Li3YAs2 [P-3m1] | r²SCAN | bulk modulus B: 58 GPa